Computed values

Formula  Symmetry  Theory  Remark  Magnetic moment per atom [μ_B/atom]
BaCaPb  Pnma, orthorhombic  r2SCAN meta-GGA  -  0.00
N2TaY  Pnma, orthorhombic  r2SCAN meta-GGA  -  0.00
F6InLu  Fm-3m, cubic  r2SCAN0  -  0.00
cubic RuSe2  -  r2SCAN meta-GGA  -  0.00
PbFCl-type BaBrF  -  r2SCAN+rVV10  -  0.00
CaO5V2  Pmmn, orthorhombic  r2SCANh  -  0.00
antiperovskite InNNi3  -  r2SCAN meta-GGA  -  0.00
AlCdGaSe4  I-4, tetragonal  r2SCAN+rVV10  -  0.00
GeO8Zr3  I-42m, tetragonal  r2SCANh  -  0.00
scheelite-type CrO4Tb  -  r2SCAN+U  4f moments left out; the magnetic order is undecided  0.00
tetragonal MoO4Sr  -  r2SCAN+U  -  0.00
As2MgNi4  P42/mnm, tetragonal  r2SCAN meta-GGA  -  0.00
Hf3InN  Cmcm, orthorhombic  r2SCAN meta-GGA  -  0.00
SrCu2Ga  R-3m  r2SCAN+rVV10  -  0.00
Mn2GaSn  I4mm  r2SCAN meta-GGA  -  0.02
AlC3Zr4  P63/mmc, hexagonal  r2SCAN meta-GGA  -  0.00
Zn2TeSe  P-4m2  HSEsol  -  0.00
BFe4Gd  P6/mmm, hexagonal  r2SCAN meta-GGA  -  0.23
CoO8SbSr4  Cmmm, orthorhombic  r2SCAN meta-GGA  -  0.00
Ba10Cu15GdO35Y4  Pmmm, orthorhombic  r2SCAN meta-GGA  -  0.00
As4HgMgPb2  I-4, tetragonal  r2SCAN+rVV10  -  0.00
Br2Ca3Si  Immm, orthorhombic  r2SCAN+rVV10  -  0.00
Cl3RbZn  Cmc21, orthorhombic  r2SCAN+rVV10  -  0.00
AsCuF7  Imma, orthorhombic  r2SCAN+U  -  0.00
Al4BaSe7  Pc, monoclinic  HSE06 hybrid DFT  -  0.00
H2Mg5O6  P-3m1, trigonal  r2SCAN+rVV10  -  0.00
Os4TaTi5  R-3m, rhombohedral  r2SCAN meta-GGA  -  0.00
Fe2Ge3O8  C2/m, monoclinic  r2SCAN+U  -  0.00
FRb3Se  Pm-3m, cubic  r2SCAN+rVV10  -  0.00
Na4P2S6  C2/m  r2SCAN meta-GGA  -  0.00
BMn2Re  Cmcm, orthorhombic  r2SCAN meta-GGA  -  0.00
wurtzite BrLi  -  r2SCAN meta-GGA  -  0.00